DFT results

Migration of the chlorine interstitial in Ta2C (P-3m1) (resting state: Cl_C + kicked-out C) was studied in RPBE on rescaled r2SCAN geometries (remark: not checked against measurements; the lowest interstitial has a host atom off its site, which may take a high barrier to reach; in the undisturbed crystal it would dissolve less, bind to vacancies more strongly and perhaps move faster; one hop wasn't confirmed by a DFT saddle, so a barrier may be higher; reaching this path from the most stable site may cost more), where its migration barrier for diffusion within the (001) plane (without zero-point energy) equals 2.20 eV and its migration barrier for diffusion within the (001) plane (with zero-point energy from r2SCAN) equals 2.20 eV. Within RPBE on rescaled r2SCAN geometries, migration of the oxygen interstitial in Nb2N (P-31m) (remark: not checked against measurements) is found to have a migration barrier for diffusion within the (001) plane (without zero-point energy) of 1.57 eV and a migration barrier for diffusion within the (001) plane (with zero-point energy from r2SCAN) of 1.55 eV. Within RPBE on rescaled r2SCAN geometries, migration of the hydrogen interstitial in Ti3SiC2 (P63/mmc) (remark: not checked against measurements) is found to have a migration barrier for diffusion within the (001) plane (without zero-point energy) of 0.34 eV and a migration barrier for diffusion within the (001) plane (with zero-point energy from r2SCAN) of 0.33 eV. F migration by the interstitial mechanism in MoSi2 (I4/mmm) was studied in DFT (r2SCAN) (remark: not checked against measurements), where its migration barrier for diffusion within the (001) plane (without zero-point energy) equals 0.56 eV and its migration barrier for diffusion within the (001) plane (with zero-point energy) equals 0.54 eV. Within RPBE on rescaled r2SCAN geometries, migration of the sulfur interstitial in Ru (P63/mmc) (remark: not checked against measurements; the small cell strains the interstitial, raising its energy; the small cell strains the saddle, raising its energy) is found to have a migration barrier for diffusion within the (001) plane (without zero-point energy) of 0.88 eV and a migration barrier for diffusion within the (001) plane (with zero-point energy from r2SCAN) of 0.86 eV. Migration of the sulfur interstitial in Al3Ru2 (I4/mmm) was studied in RPBE on rescaled r2SCAN geometries (remark: not checked against measurements), where its migration barrier for diffusion within the (001) plane (without zero-point energy) equals 2.14 eV and its migration barrier for diffusion within the (001) plane (with zero-point energy from r2SCAN) equals 2.12 eV.